Simulation summary

1. Cu2MgSiSe4 [#121]: GW (G0W0@r2SCAN) theoretical lowest direct bandgap 2.14 eV, theoretical band gap with SOC 2.11 eV, theoretical min. direct gap (incl. SOC) 2.11 eV
2. CsAu(IO3)4 [C2]: r2SCAN meta-GGA main component V_zz of the EFG tensor at Au 12.9 ×10²¹ V/m², η of the EFG at Au 0.24